Calculated properties

formula	space group	case	theory	result
half-Heusler GeIrNb	#216	-	GGA-PBE	calculated band gap 0.6 eV
F$_{2}$I$_{2}$Ti	#71	no spin	r2SCAN+D4	E$_{form}$ -2.3 eV atom⁻¹